DFT results

| formula | space group | system | theory | work function Φ [eV] | measured |
|---|---|---|---|---|---|
| D019 Ti3In | P63/mmc | (20-21) surface | DFT-r2SCAN | 4.1 | - |
| La₂Pt₃Si(202̄5) slab | R3̄m | - | DFT-r2SCAN | 2.9 | - |
| hexagonal magnesium diboride(0001) slab | - | - | r2SCAN+rVV10 | 3.7 | - |
| Ti₂NbGe₂(221) slab | P4/mbm | - | DFT-r2SCAN | 4.3 | - |
| FeCo₄Al₃(111) slab | P4/mmm | - | DFT-r2SCAN | 4.6 | - |
| Fe₃Ir₂(110) slab | C2/m | - | DFT-r2SCAN | 4.0 | - |
| Pd₃Ag₅(221) slab | Cmmm | - | DFT-r2SCAN | 4.7 | - |
| Ta₂Mo₅(213̄7) slab | R3̄m | - | DFT-r2SCAN | 4.0 | - |
| FeNi₄(151) slab | Cmmm | - | DFT-r2SCAN | 5.0 | FeNi4 (Fm-3m): work function 5 eV |
| Sr₃Mg₄Ge₄(011) slab | Immm | - | DFT-r2SCAN | 2.9 | - |
| Nb5Si3 | P63/mcm | (0001) surface | DFT-r2SCAN | 3.6 | - |
| Bi5Ir2O12 | C2/m | (10-1) surface | DFT-r2SCAN | 4.2 | - |